Simulation summary

With transition-state theory on r2SCAN+rVV10 (no better than guessing on published processes), we obtain for the initial uptake of tricarbonyl(trimethylenemethane)ruthenium after the inhibitor trimethoxy(propyl)silane (100 Pa; a full layer wherever it stays) on Ru(0001) (bare) versus SiOCH, represented by methylated amorphous SiO2 with 2.8 Si–CH3 and 1.4 OH per nm² (under 10 Pa of precursor) (remark: this method missed its lab check on sticking probabilities; first steps on ideal surfaces, not a film's selectivity; one patch of a glass that a learned potential made; the limits are for a further step that takes 1 s or no time; the slab may have a lower form; this approach missed its lab check on selectivity; uptake on Ru(0001) may be too high; uptake on SiOCH may be too low) a lower limit of log10 of the uptake rate on Ru(0001) over that on SiOCH (250 °C) of 3.6, a lower limit of log10 of the uptake rate on Ru(0001) over that on SiOCH (350 °C) of 2.9, a upper limit of log10 of the uptake rate on Ru(0001) over that on SiOCH (250 °C) of 4.9 and a upper limit of log10 of the uptake rate on Ru(0001) over that on SiOCH (350 °C) of 6.2.